At the LDA level, RbLi2SeCl (I4mm, No. 107) shows a heat of formation of -1.56 eV atom⁻¹. At the PET-OMAD-S (machine-learned potential) level, Y3GaO6 (R3) shows an isotropic aggregate V_S of 3.211 km/s and a Debye temperature from elastic constants of 456.2 K. According to r2SCAN, Hg7Sn (Fm-3m, No. 225) has a density ρ of 12.33 g cm⁻³, an average nearest-neighbor distance of 3.310 Å, a cell parameter a of 9.361 Å and a ⟨d⟩ from the Hg site to its 12 NNs of 3.310 Å. At the r2SCAN+rVV10 level, Co2RhAl3 (Cmmm, No. 65) shows a heat of formation of -0.72 eV atom⁻¹. At the r2SCAN level, Ga2InAsS3 (Cm, No. 8) shows a density ρ of 4.198 g cm⁻³, an average nearest-neighbor distance of 2.311 Å, a cell parameter a of 13.24 Å, a unit cell dimension b of 3.876 Å, a lattice parameter c of 6.654 Å and a ∠(a, c) of the conventional cell of 99.80 degrees. According to r2SCAN+rVV10, Cd3ZnS3Te (R3m, No. 160) has a m_e* of 0.14 m_0. At the PBEsol level, Rb2LiAlCl6 (Fm-3m, No. 225) shows a static ε_r of 11.1. According to PBEsol, Cs2PbClI2Br3 (Fmm2, No. 42) has a heat of formation of -1.21 eV atom⁻¹. According to HSE06, MgSiO3 post-perovskite (Cmcm) (+3.38% shear strain between [010] and [100]) has a theoretical direct band gap of 7.088 eV, a strain energy per atom of 2.086 meV atom⁻¹ and a shear stress τ of 2.428 GPa. As measured, unstrained MgSiO3 (enstatite, Pbca) has a band gap of 8.8 eV (300 K, normal-incidence specular reflectance). According to DD-RSH-CAM, Li3Lu2ScTe6 (P-31m) has a theoretical bandgap energy of 1.69 eV. According to PBEsol, InGa3Al2P4As2 (Cm) (remark: doubtful) has a one-third of the trace of the high-frequency dielectric tensor of 10.74 and a zero-frequency electronic refractive index (directional average) of 3.277. At the HSE06 level, SiWCN (P3m1, No. 156) shows an average DOS within approximately ±0.2 eV of the Fermi level of 0.620 states/eV per atom and a mean Fermi speed of 2.810 10⁵ m/s. According to r2SCAN+D3(BJ), 1T-hafnium disulfide (+1.5% biaxial strain in the (0001) plane, other dimensions held) has a lowest optical phonon frequency at Γ (imaginary shown as negative) of 154.1 cm^-1. At the LDA level, ZrAg2In4 (P4/mmm, No. 123) shows a heat of formation of -0.18 eV atom⁻¹. At the PBEsol level, Cs2MnCl4Br2 (I4/mmm) shows a theoretical bandgap energy of 0.94 eV. At the r2SCAN level, LiYS2 (P3m1, No. 156) (remark: doubtful) shows a m_e* of 0.89 m_0. According to r2SCAN, MgC2 (P42/mnm) (+1% biaxial strain in the (001) plane, other dimensions held) has a strain energy per atom of 1.943 meV atom⁻¹ and an avg. in-plane stress (+ = tension) of 2.376 GPa. According to r2SCAN, Mg2Zn3 (R-3m) has a bulk elastic modulus of 54 GPa. According to HSE06, RbCl2F (P4/mmm, No. 123) (-0.5% uniaxial strain along [100]) has a lowest optical phonon frequency at Γ (imaginary shown as negative) of 57.94 cm^-1. At the PET-OMat-S (machine-learned potential) level, Ag2CdSiS4 (I-42m, No. 121) shows a G_Hill of 17.56 GPa, a VRH Young's modulus of 47.77 GPa, an elastic stiffness c11 of 72.02 GPa, an elastic stiffness c12 of 49.08 GPa, an elastic stiffness c13 of 49.11 GPa and an elastic stiffness c33 of 74.71 GPa. At the LDA level, ordered Hf0.5Zr0.5Mo (Fm-3m, No. 225) (remark: doubtful: the average over energy may be far from the value at the Fermi level itself, and can even change the other way) shows an average DOS within approximately ±0.2 eV of the Fermi level of 1.580 states/eV per atom. At the HSE06 level, Ca2LaNbO6 (I4/m, No. 87) (remark: doubtful) shows a reciprocal of the direction-averaged inverse hole effective mass of 1.541 m_0. At the PET-MAD-S 1.6 (machine-learned potential) level, ordered AlP0.2As0.8 (Imm2, No. 44) shows a bulk elastic modulus of 70 GPa. According to r2SCAN, In2LuAlSe6 (R3, No. 146) (remark: doubtful) has a one-third of the trace of the high-frequency dielectric tensor of 8.946 and a zero-frequency electronic refractive index (directional average) of 2.991.